{"formula": "Ag3 Pt13", "sg": "Amm2, no. 38", "case": "Zn substituting for Ag (Zn_Ag) (next to 1 Ag and 11 Pt), 1-in-6 replacement", "xc": "HISS", "average DOS within approximately ±0.4 eV of the Fermi level [states/eV per atom]": 0.741}
{"formula": "CaSc2Pd2", "sg": "P4/mbm", "xc": "mBEEF", "average DOS within approximately ±0.4 eV of the Fermi level [states/eV per atom]": 0.780}
{"formula": "ScTe (scandium monotelluride)", "sg": "P6₃/mmc, no. 194", "case": "Bi substituting for Sc (Bi_Sc), 1-in-16 replacement", "xc": "OFR2", "average DOS within approximately ±0.4 eV of the Fermi level [states/eV per atom]": 0.717}
{"formula": "GdTe₃ (gadolinium tritelluride)", "case": "I substituting for Te (I_Te) (6-fold site) in a sheet, 1-in-24 replacement", "xc": "DFT-PBEsol", "average DOS within approximately ±0.4 eV of the Fermi level [states/eV per atom]": 0.364, "net μ_spin per cell [μ_B]": 55.57, "maximum spin magnetic moment on a single atom [μ_B]": 6.971}
{"formula": "Cl10 K4 O1 W2", "sg": "Fmmm, no. 69", "case": "S substituting for Cl (S_Cl) (3-fold site), 1-in-20 replacement", "xc": "r²SCAN+SOC", "average DOS within approximately ±0.4 eV of the Fermi level [states/eV per atom]": 0.438}
{"formula": "La1 Mg9 Sc2", "sg": "C2/m, no. 12", "xc": "DFT (LDA)", "average DOS within approximately ±0.4 eV of the Fermi level [states/eV per atom]": 0.882}
{"formula": "Co1 Ge2 Hf2 Ni1 Si2", "sg": "Pm, no. 6", "xc": "DFT-PBEsol", "average DOS within approximately ±0.4 eV of the Fermi level [states/eV per atom]": 0.409, "formation energy referenced to the Pm phases of Hf₂CoNiSi₄ and Hf₂CoNiGe₄ [meV per atom]": 12.34}
{"formula": "Pd3 S1", "sg": "Cmcm, no. 63", "xc": "DFT-r2SCAN", "average DOS within approximately ±0.4 eV of the Fermi level [states/eV per atom]": 0.495}